Simulation summary

ordered HfSSe0.5Te0.5 (P3m1, no. 156)
functional: HSE
remark: doubtful: it includes the strain energy of another functional's geometry
energy of formation: -1.49 eV/atom

ordered In1.5Al0.5Te3 (R3, no. 146)
functional: r²SCAN
energy of formation: -0.36 eV/atom

TaHfSi (Ima2, no. 46)
functional: GGA-PBEsol
energy of formation: -0.69 eV/atom

SnS2 (Fd-3m)
functional: r2SCAN+D3(BJ)
energy of formation: -0.60 eV/atom
expt.: SnS2 (P-3m1): formation enthalpy -154 kJ/mol (298 K)

Al3CoY2 (Cm, no. 8)
functional: r2SCAN+rVV10
energy of formation: -0.41 eV/atom

Nb2TaZr (Fm-3m, no. 225)
functional: SCAN
energy of formation: 0.07 eV/atom

Zn2AsBr (P-4m2, no. 115)
functional: PET-OMAD-S (machine-learned potential)
energy of formation: -0.41 eV/atom

WTa7 (Cmmm, no. 65)
functional: HSE
energy of formation: -0.03 eV/atom